{"compound": "α-cristobalite SiO2(101) with 4.9 F per nm²", "system": "etch step (*O)3SiF + HF(g) + H2O(g) → (*O)2SiF2 + *OH + H2O(g) (HF breaking the Si-O back bond, with H2O as the proton's relay), 1.63 nm² cell", "method": "r2SCAN+rVV10", "remark": "this method missed its lab check on barriers; a better way to the gas may need less; a lower path may exist", "effective activation energy Ea,eff (largest rise from any state to any subsequent state, desorption included) [eV]": 1.00}
{"compound": "substitutional N at the O site in amorphous InGaZnO4 quenched at 270 K/ps", "system": "O site with bonds of 1.87 Å to Ga, 2.03 and 2.05 Å to Zn and 2.26 Å to In before substitution", "method": "hybrid DFT (HSE06)", "remark": "a learned potential made the glass; not checked against measurements, and a related check on crystals missed; the RPA puts such levels lower in energy; one site in one model", "transition level ε(+1/-1) measured down from the CBM [eV]": 1.10}
{"compound": "reaction Ru(PhEt)(chd)* → Ru(chd)* + PhEt* on Ru(0001) precovered with 7.5 NH per nm²", "system": "1.59 nm² cell, PhEt: ethylbenzene, chd: 1,3-cyclohexadiene", "method": "r2SCAN+rVV10//rev-vdW-DF2", "remark": "the same calculation in rev-vdW-DF2 missed its lab check on clean surfaces' barriers; the clean surface's value is doubtful; DFT didn't follow the whole path; it binds differently on the clean surface", "transition-state energy relative to that on the clean surface, both referenced to the gas phase [eV]": 1.14}